PW91 run on WP (P-6m2) finished: density of electronic states g(E) within roughly 0.4 eV on either side of the Fermi level = 0.379 states/eV per atom
LDA run on InNbSe₂Te₂ (P2/m) finished: density of electronic states g(E) within roughly 0.4 eV on either side of the Fermi level = 0.457 states/eV per atom, Hill-averaged shear modulus G_H = 22.14 GPa, isotropic Young's modulus in the Voigt–Reuss–Hill (VRH) scheme = 57.56 GPa, Poisson's ratio ν_H in the Hill approximation = 0.300
PBEsol run on intermetallic LiTbPb (F4̄3m) (remark: doubtful) finished: density of electronic states g(E) within roughly 0.4 eV on either side of the Fermi level = 1.987 states/eV per atom, spin polarization near E_F = -85.81 %
PBEsol run on intermetallic RhCu₅Al₆ (Pmmm), Al_Cu⁰ (next to 8 Al, 5 Cu and 1 Rh), simulation box of 24 atoms finished: density of electronic states g(E) within roughly 0.4 eV on either side of the Fermi level = 0.241 states/eV per atom
optB88-vdW run on intermetallic Ru₃Ir₅ (Amm2), V_Ru⁰ (site 2 of 3), simulation box of 32 atoms finished: density of electronic states g(E) within roughly 0.4 eV on either side of the Fermi level = 1.011 states/eV per atom
PBE run on Ni₂P (nickel phosphide) (P31m), V_Ni⁰ (4-fold site), simulation box of 27 atoms finished: density of electronic states g(E) within roughly 0.4 eV on either side of the Fermi level = 0.572 states/eV per atom
LDA run on CoNi₃Si₄ (cobalt nickel silicide) (Pmn2₁), Ag_Ni (next to 4 Ni and 6 Si), Ag doping level: 16.7% finished: density of electronic states g(E) within roughly 0.4 eV on either side of the Fermi level = 0.282 states/eV per atom
LDA run on MoNbTe₄ (molybdenum niobium telluride) (P6̄m2), V_Te⁰ (next to 3 Nb), simulation box of 24 atoms finished: density of electronic states g(E) within roughly 0.4 eV on either side of the Fermi level = 0.281 states/eV per atom
r2SCAN+D3(BJ)-ATM+SOC run on intermetallic AuCuIn₂ (P3̄m1) finished: density of electronic states g(E) within roughly 0.4 eV on either side of the Fermi level = 0.394 states/eV per atom
PBE run on TiMo₃Al₂C₂ (titanium molybdenum aluminum carbide) (P3m1), B_C (next to 3 Mo and 3 Ti), 1-in-8 replacement finished: density of electronic states g(E) within roughly 0.4 eV on either side of the Fermi level = 0.456 states/eV per atom
r2SCAN+D4 run on CsCl-type CaTl, V_Tl⁰, simulation box of 32 atoms finished: density of electronic states g(E) within roughly 0.4 eV on either side of the Fermi level = 0.479 states/eV per atom
WC run on TaNbC2 (P-6m2) finished: density of electronic states g(E) within roughly 0.4 eV on either side of the Fermi level = 0.425 states/eV per atom